Simulation summary

1. amorphous In-Ga-Zn oxide (In:Ga:Zn = 5:1:3), H atom (neighbours In at 1.86 Å (which has 5 O), Zn at 1.97 Å (3 O); nearest O at 2.82 and 2.92 Å) at an O vacancy holding two H (charge +2; as one H on metal and a hydroxyl; the missing O was bonded to 2 In and 2 Zn; nearest metals In at 1.9 Å, Zn at 2.1 Å, Zn at 2.2 Å, In at 2.6 Å and Zn at 3.7 Å): HSE06 on r²SCAN geometries (remark: such values missed their lab check, which had only other elements; a learned potential made the glass) ²H quadrupole coupling constant C_Q 0.050 MHz, EFG asymmetry parameter η 0.10
2. hexagonal MoP in P-6m2, No. 187, vacancy-mediated Rh diffusion, Mo sublattice, paired with V_Mo, rich limits at the elemental references or the onset of spontaneous vacancy formation, other compounds not considered: DFT (r2SCAN) (remark: this method missed its lab check; diffusion in real samples may be far faster) activation energy for diffusion including vacancy formation in the molybdenum-rich limit 5.88 eV, activation energy for diffusion including vacancy formation in the phosphorus-rich limit 4.46 eV